First-principles data

- gaseous Hf(N(CH3)2)4, 10 Pa in 100 Pa of N2: unimolecular rate theory on ωB97M-V//PBE0-D3(BJ) (remark: this method missed its lab check on main-group rates) log10 of the total one-step unimolecular decomposition rate in s⁻¹ (400 °C) -0.3